Computed values

Task: estimate the r²SCAN result for interstitial Cr in Ta2N (space group P-31m) (remark: not checked against measurements; it pushes an atom of N off its site).
Answer: solution energy (against bulk Cr) 6.50 eV

Task: estimate the r²SCAN+rVV10 on rescaled r²SCAN geometries result for P trapped at a vacancy of C in Ti2AlC (space group P63/mmc) (P next to 6 Ti, including the vacancy's formation, P taken from PH3 with release of H2, removed C referred to the pure element) (remark: not checked against measurements).
Answer: solution energy (without zero-point energy) 1.01 eV and solution energy (with zero-point energy from r2SCAN) 0.85 eV